Calculated properties

Formula	System	Method	Remark	Result
clean AlN (11-20) facet	reaction SiH4(g) → SiH3* + H* (dissociative adsorption; SiH3 goes to the N atom and H to the Al atom) at two bonded surface atoms (bare Al and bare N), 1.07 nm² supercell	r²SCAN+rVV10	not checked against measurements	adsorption energy before reaction (negative if bound) -0.89 eV; reaction energy (from the separated reactants to the product) -1.76 eV
non-polar orthorhombic (Pbcn) HfO2 with La on 3.12% of the cation sites and Nb on 3.12% of the cation sites	stress-free, one quasi-random Hf30LaNbO64 cell	HSE06 on r²SCAN+rVV10 geometries	not checked against measurements	highest filled level relative to the polar Pca21 phase's (aligned at the anions) -0.30 eV; lowest empty level relative to the polar Pca21 phase's (aligned at the anions) 0.23 eV